First-principles data

Q: What does r2SCAN+rVV10 give for BaAu2BiP [P21/m]?
A: The average Bader volume per Ba atom is 26.3 Å³, the average Bader volume per Au atom is 25.5 Å³, the average Bader volume per Bi atom is 31.6 Å³ and the average Bader volume per P atom is 20.6 Å³.

Q: What does DFT-r2SCAN give for Li4P2O7 [P21/c]?
A: The average Bader volume per Li atom is 3.1 Å³, the average Bader volume per P atom is 2.8 Å³ and the average Bader volume per O atom is 17.6 Å³.